Calculated properties

the Zr-Ir-Rh-Fe compound Zr8Ir5RhFe2 (Cm) was studied in DFT (PBEsol), where its mean bond length between the Fe site and its 11 nearest neighbours equals 2.828 Å.